{"formula": "Sc3Au4Zn", "sg": "P4/mmm", "xc": "r2SCAN", "width of the photon-energy range with hyperbolic dispersion [eV]": 0.00, "interband ε2 averaged over 800–2500 nm": 29}
{"formula": "Sc₂PTe", "sg": "P6₃/mmc", "xc": "r2SCAN", "width of the photon-energy range with hyperbolic dispersion [eV]": 0.53, "interband ε2 averaged over 800–2500 nm": 5.5}
{"formula": "Mg2Pt3Ge", "sg": "R-3m", "xc": "r2SCAN", "width of the photon-energy range with hyperbolic dispersion [eV]": 0.00, "interband ε2 averaged over 800–2500 nm": 40}
{"formula": "Ca2Pd3PtSi4", "sg": "P-4m2", "xc": "r2SCAN", "width of the photon-energy range with hyperbolic dispersion [eV]": 0.00, "interband ε2 averaged over 800–2500 nm": 39}
{"formula": "In₂Mg₅", "sg": "Ibam", "xc": "r2SCAN", "width of the photon-energy range with hyperbolic dispersion [eV]": 0.00, "interband ε2 averaged over 800–2500 nm": 45}
{"formula": "SnAuMg₄", "sg": "R-3m", "xc": "r2SCAN", "width of the photon-energy range with hyperbolic dispersion [eV]": 0.00, "interband ε2 averaged over 800–2500 nm": 34}
{"formula": "Sr3Pd8Pt", "sg": "R-3m", "xc": "r2SCAN", "width of the photon-energy range with hyperbolic dispersion [eV]": 0.00, "interband ε2 averaged over 800–2500 nm": 39}
{"formula": "Sr3Pt7Si2", "sg": "R-3m", "xc": "r2SCAN", "width of the photon-energy range with hyperbolic dispersion [eV]": 0.00, "interband ε2 averaged over 800–2500 nm": 40}
{"formula": "Zn₃Cu₃Ir₂", "sg": "Pmmm", "xc": "r2SCAN", "width of the photon-energy range with hyperbolic dispersion [eV]": 0.00, "interband ε2 averaged over 800–2500 nm": 23}
{"formula": "LaMg2Ga2", "sg": "I4/mmm", "xc": "r2SCAN", "width of the photon-energy range with hyperbolic dispersion [eV]": 0.00, "interband ε2 averaged over 800–2500 nm": 38}
{"formula": "TiSe", "sg": "P2₁/m", "xc": "r²SCAN+rVV10", "width of the photon-energy range with hyperbolic dispersion [eV]": 0.00, "interband ε2 averaged over 800–2500 nm": 22}
{"formula": "Co3Ni2", "sg": "P4/mmm", "xc": "r2SCAN", "width of the photon-energy range with hyperbolic dispersion [eV]": 0.00, "interband ε2 averaged over 800–2500 nm": 37}
{"formula": "PdCa₂Sr", "sg": "Pnma", "xc": "r2SCAN", "width of the photon-energy range with hyperbolic dispersion [eV]": 0.00, "interband ε2 averaged over 800–2500 nm": 34}
{"formula": "La2InAl2", "sg": "P4/mbm", "xc": "r2SCAN", "width of the photon-energy range with hyperbolic dispersion [eV]": 0.00, "interband ε2 averaged over 800–2500 nm": 37}
{"formula": "Zn₂AgCa", "sg": "Cmcm", "xc": "r2SCAN", "width of the photon-energy range with hyperbolic dispersion [eV]": 0.00, "interband ε2 averaged over 800–2500 nm": 40}
{"formula": "GaIn₄Mg₃Ba₂", "sg": "P-4m2", "xc": "r2SCAN", "width of the photon-energy range with hyperbolic dispersion [eV]": 0.00, "interband ε2 averaged over 800–2500 nm": 26}
{"formula": "In₂Ni₃Sr", "sg": "P6/mmm", "xc": "r2SCAN", "width of the photon-energy range with hyperbolic dispersion [eV]": 0.00, "interband ε2 averaged over 800–2500 nm": 37}
{"formula": "Zn₄Rh₂Ca", "sg": "P4₂/mnm", "xc": "r2SCAN", "width of the photon-energy range with hyperbolic dispersion [eV]": 0.00, "interband ε2 averaged over 800–2500 nm": 32}
{"formula": "SmNiGa4", "sg": "Cmcm", "xc": "r2SCAN", "width of the photon-energy range with hyperbolic dispersion [eV]": 0.00, "interband ε2 averaged over 800–2500 nm": 45}
{"formula": "ZnHf₂C", "sg": "R-3m", "xc": "r2SCAN", "width of the photon-energy range with hyperbolic dispersion [eV]": 0.00, "interband ε2 averaged over 800–2500 nm": 24}
{"formula": "Hf3Zr2Rh3", "sg": "Immm", "xc": "r2SCAN", "width of the photon-energy range with hyperbolic dispersion [eV]": 0.00, "interband ε2 averaged over 800–2500 nm": 46}
{"formula": "Sn₄PdBa", "sg": "Cmcm", "xc": "r2SCAN", "width of the photon-energy range with hyperbolic dispersion [eV]": 0.00, "interband ε2 averaged over 800–2500 nm": 50}
{"formula": "CaAu2", "sg": "Imma", "xc": "r2SCAN", "width of the photon-energy range with hyperbolic dispersion [eV]": 0.00, "interband ε2 averaged over 800–2500 nm": 16}
{"formula": "NH₄AgBr₃", "sg": "P-4m2", "xc": "r2SCAN", "width of the photon-energy range with hyperbolic dispersion [eV]": 0.00, "interband ε2 averaged over 800–2500 nm": 5.0}